Calculated properties

DFT (r2SCAN) gives Ge at the Σ13 (320)[001] symmetric tilt grain boundary in fcc Cu (substituting for Cu 1.3 Å from the boundary plane, one solute atom per 0.69 nm²) (remark: this method missed its lab check) a segregation energy from a substitutional site in bulk Cu (negative if bound) of -0.12 eV. binary-encounter-Bethe (BEB) theory on G0W0 levels//ωB97X-D3(BJ) gives gaseous Zr(NH2)2(NMe2) (name: diamido(dimethylamido)zirconium) (remark: not checked against measurements) a peak total electron-impact ionization cross section of 20.8 Å² and an electron energy at the peak of the ionization cross section of 70 eV. hybrid DFT (HSE06) predicts that Nb replacing Ge in triclinic Ge<sub>4</sub>SeS<sub>3</sub> in P-1 (an ordered alloy, on the 2i site with 3 S neighbours at a mean 2.44 Å) has a zero phonon line (electron capture at charge +1) of 1.15 eV. hybrid DFT (HSE06) gives B on As's site in Al2SbAs in P-4m2 (an ordered alloy, with the pure elements as reservoirs) (remark: not checked against measurements) a formation energy with Fermi level in mid gap of 3.25 eV, a most stable charge with Fermi level in mid gap of -2 e, a formation energy with Fermi level at valence band top (charge 0) of 3.83 eV, a formation energy with Fermi level at valence band top (charge -1) of 4.09 eV and a formation energy with Fermi level at valence band top (charge -2) of 4.59 eV. r2SCAN ΔSCF on r2SCAN+rVV10 geometries predicts that a surface O atom (bonded to 3 La, and to Al of the adsorbate; 0.3 Å below the adsorbate-free surface's top heavy atom) beside the adsorbed product of the step O-AlCl2* + H2O → O-AlCl(OH)* + HCl (earlier: AlCl3 monomer binds at O-H and loses Cl as HCl) on hydroxylated hexagonal La<sub>2</sub>O<sub>3</sub>(0001) (10.0 OH/nm²) (coverage 0.83 per nm²) (remark: its lab check passed, but had no case like this; one of several forms of this termination; the surface is metastable, as it has a lower form; the product may have lower forms; a little less sure, as it converged slowly) has a core-level O 1s binding energy (from the vacuum level of the adsorbate-free surface, calibrated to one measured line) of 532.84 eV. hybrid DFT (HSE06) predicts that an O atom (bonded to 2 Al at 1.82 to 1.88 Å and 1 Ge at 1.86 Å; 2.0 Å from the defect's centre; 1.7 Å into the amorphous Al2O3 from the interface) at a Ge dangling bond (backed by three Ge) with added F (charge 0; 0.1 Å into the amorphous Al2O3 from the interface) in a stack of Al<sub>2</sub>O<sub>3</sub> film on the Ge(001) substrate (remark: one small model of the interface; includes a wider rearrangement of the stack) has an intrinsic-atomic-orbital (IAO) charge of O (ground state) of -0.81 e. DFT (r2SCAN) gives Si (Fd-3m) with Mn on 0.781% of the Si sites (3.9×10²⁰ cm⁻³) (periodic array of neutral dopants, at the undoped r2SCAN lattice, no spin-orbit coupling) (remark: not checked against measurements; the valence band edge is ill-defined) a mean energy of the minority-spin Mn d level in the conduction band (above the valence band edge) of 1.65 eV, a bottom of the minority-spin Mn d level in the conduction band (above the valence band edge) of 1.24 eV, a top of the minority-spin Mn d level in the conduction band (above the valence band edge) of 2.34 eV, a filling of the minority-spin Mn d level in the conduction band of 0.0 % and a share on Mn of the minority-spin Mn d level in the conduction band of 41 %. PBEsol on rescaled r2SCAN geometries predicts that an Ar interstitial in orthorhombic TiSi<sub>2</sub> (titanium disilicide) in Cmcm (most stable site, Ar taken from Ar gas) (remark: not checked against measurements; the lowest interstitial has a host atom off its site, which may take a high barrier to reach; the small cell strains the interstitial, raising its energy) has a solution energy (without zero-point energy) of 10.58 eV and a solution energy (with zero-point energy from r2SCAN) of 10.63 eV.